{"compound": "adsorbed CHNH on Al-terminated Ni2Al3(10-11)", "method": "rev-vdW-DF2", "closest C(ads)–Al(surf) contact [Å]": 2.00, "closest N(ads)–Al(surf) contact [Å]": 1.94, "intra-adsorbate C–H bond length [Å]": 1.10, "intra-adsorbate C–N bond length [Å]": 1.50, "intra-adsorbate N–H bond length [Å]": 1.03}